Calculated properties

Within SG4, the Cᵢ⁰ defect in Sc₂ZrGa₉ (space group P4/mmm) (48-atom host supercell) is found to have an average DOS within approximately ±0.4 eV of the Fermi level of 0.358 states/eV per atom.

Within mBEEF, the V_Ti⁰ defect in Zr₂Ti₂Se₅Te₃ (space group P1) (36-atom host supercell) is found to have an average DOS within approximately ±0.4 eV of the Fermi level of 0.299 states/eV per atom.

The N_B defect in alpha-MoB₂ (space group P6/mmm) (with 2.78% nitrogen) was studied in GGA-PBEsol, where its average DOS within approximately ±0.4 eV of the Fermi level equals 0.412 states/eV per atom.

Within r²SCAN, Mo substituting for Ta in TaNbCo3Cu (space group Amm2) (1 in 6) is found to have an average DOS within approximately ±0.4 eV of the Fermi level of 1.237 states/eV per atom.